First-principles data

ScCsGeSe4 [I-4, tetragonal]
functional: r2SCAN+rVV10
enthalpy of formation: -1.17 eV atom⁻¹

Sn2Sb2O5 [P2/m, monoclinic]
functional: r2SCAN+rVV10
enthalpy of formation: -1.41 eV atom⁻¹

Mo2SiO7 [P21/m, monoclinic]
functional: r2SCAN+rVV10
enthalpy of formation: -2.37 eV atom⁻¹

Cu3Ni2W2S11 [P3]
functional: r2SCAN+rVV10
enthalpy of formation: -0.46 eV atom⁻¹